Calculated properties

WTa3Ca3N8 (R-3m, no. 166), substitutional Cl on the N site (ClN) (6-fold site), 1 of 16 replaced by r2SCAN => unit-cell parameter a 6.299 angstrom, length of lattice vector c 17.07 angstrom, mean dopant–neighbour distance over the 6 closest atoms 2.504 angstrom, ΔV/V (per-atom volumes) 4.449 %
AlGa2NP2 (I-4m2, no. 119), substitutional Si on the Al site (SiAl), 1 of 5 replaced by PBEsol => calculated max. energy gap near EF 0.529 eV, calculated E_LUMO − E_HOMO 0.000 eV
MoW2S6 (P1, no. 1) by PBEsol+DMFT => long-time d-shell moment in the paramagnet (maximum over sites) 0.056 μ_B, instantaneous d-shell moment (maximum over sites) 1.724 μ_B
NpNaCO5(100) surface (Pmn21, no. 31), slab thickness = 4.9 Å by HSEsol => calculated energy gap 3.55 eV